Calculated properties

* amorphous InGaZnO4, O atom (neighbours Ga at 1.85 Å (which has 4 O), Ga at 1.86 Å (4 O), In at 2.13 Å (4 O); 2.95 Å from the defect) at an O vacancy (charge 0; the missing O was bonded to 3 In and 1 Ga; nearest metals In at 1.5 Å, In at 2.1 Å, Ga at 2.5 Å, In at 2.8 Å and Ga at 3.5 Å), 1 eV line broadening, absolute energy scale set by the measured peak of ZnO: r²SCAN with half a core hole (remark: such values missed their lab check; a learned potential made the glass) rising-edge energy at 0.25 Mb in the O K-edge absorption spectrum 532.27 eV, centroid energy of the O K-edge absorption spectrum between 528 and 548 eV 539.15 eV, photon energy of the 1st of 4 absorption maxima at the oxygen K edge 534.6 eV, O K-edge NEXAFS peak energy (2nd peak out of 4) 537.6 eV, photon energy at the 3rd of 4 O K-edge absorption maxima 542.0 eV, O K-edge XAS peak position (4th of 4 peaks) 546.0 eV